Simulation summary

Task: estimate the harmonic transition-state theory on r²SCAN+rVV10//rev-vdW-DF2 result for the elementary step CH3N(CH3)CH2CH* → CH3N(CH3)CHCH* + H* at the Co/Si-terminated (110) surface of CoSi2 (remark: the same calculation in rev-vdW-DF2 missed its lab check on barriers).
Answer: log10 of the forward rate constant in s⁻¹ (200 °C) 8.0, log10 of the forward rate constant in s⁻¹ (300 °C) 9.0, log10 of the forward rate constant in s⁻¹ (400 °C) 9.6 and log10 of the backward rate constant in s⁻¹ (300 °C, per site at unit coverages) 7.2

Task: estimate the PBE0-D3(BJ) on r²SCAN+rVV10 geometries result for the reaction Mg-O + NH3 → Mg-NH2 + H-O of one molecule with one Mg-O bond in glassy MgSiO3 (at one 1.88 Å Mg–O bond chosen for a low-energy product, with the attacked Mg bonded to 4 O and the leaving O bonded to 1 Si and 2 Mg at 118° and 119° to the bond) (remark: the same calculation in r2SCAN+rVV10 missed its lab check on reaction energies; a learned potential made the glass; other bonds change too; the search is unsure in glasses with a metal; the attacked bond doesn't fully break).
Answer: reaction energy (from the free gas and the empty glass, negative if favourable) -0.55 eV

Q: What does RPBE on rescaled PBEsol geometries give for an isolated [110] nanowire with a diameter of 1.27 nm, made of cobalt (Fm-3m, #225) (longitudinal transport at 300 K, 30 atoms per period) (remark: not checked against measurements)?
A: The ballistic conductance (Fermi level shifted by -0.2 eV) is 19.9 G₀, the ballistic conductance (Fermi level shifted by -0.1 eV) is 19.5 G₀, the ballistic conductance (Fermi level shifted by +0.1 eV) is 21.0 G₀ and the ballistic conductance (Fermi level shifted by +0.2 eV) is 22.4 G₀.

Task: estimate the PBEsol result for the band of the O-H stretch of weakly hydrogen-bonded OH bonded to Si (the 2nd highest in wavenumber of 3 such; one mode per cell) at the reacting site after the step Hf-O-H* + TiCl4 → Hf-O-TiCl3* + HCl (earlier: HfCl4 binds at O-H and loses Cl as HCl, then H2O replaces the grafted group's Cl with OH, releasing HCl (three times)) on SiO2(101) (α-cristobalite, 4.9 single silanols/nm²) (cell area 1.6 nm²) (remark: the product may have lower forms).
Answer: mean length of the stretching bonds 0.980 Å